Simulation summary

rev-vdW-DF2 predicts that AlSe2 [P63/mmc] has a relative total energy (P1 phase taken as zero) of 176.7 meV/atom.
WC predicts that hexagonal TeS [P6₃/mmc] (remark: doubtful: it includes the strain energy of another functional's geometry) has a relative total energy (P1 phase taken as zero) of 222.0 meV/atom.
PBEsol+D3(BJ) gives tetragonal rutile tin dioxide (remark: doubtful: it includes the strain energy of another functional's geometry) a relative total energy (P1 phase taken as zero) of -642.4 meV/atom.